Simulation summary

Crystal & System & Functional & Remark & Common logarithm of the net per-site reaction rate in s⁻¹ at 150 °C, competition from other reactions ignored & Common logarithm of the net per-site reaction rate in s⁻¹ at 250 °C, competition from other reactions ignored & Common logarithm of the net per-site reaction rate in s⁻¹ at 350 °C, competition from other reactions ignored \\
\hline
a-SiO$_2$ (4.1 OH/nm²) & reaction O-H* + Hf(MeCp)2Me(OMe) → O-Hf(MeCp)2(OMe)* + CH4 (Hf(MeCp)2Me(OMe) = methoxo(methyl)bis(methylcyclopentadienyl)hafnium) at a full inhibitor layer of trimethoxy(propyl)silane (bound by Si(nPr)(OMe)3 + H* → SiC5H13O2* + CH4O; 2.8 per nm²), 1.45 nm² periodic slab, gas held at 10 Pa & transition-state theory on optB88-vdW//r2SCAN+rVV10 & not checked against measurements; a structure isn't fully relaxed; from a constrained structure, not a true saddle; one patch of a glass that a learned potential made; the final products' energy is unknown; the slab has a lower form; with estimated vibrations & -42.7 & -35.2 & -30.2 \\